Calculated properties

Crystal & Space group & Method & Volume [Å^3/atom] \\
\hline
ScZrRuGa & P4mm & r2SCAN meta-GGA & 17.8 \\
KNaNb₂S₆ & Cm, No. 8 & DFT-LDA & 21.1 \\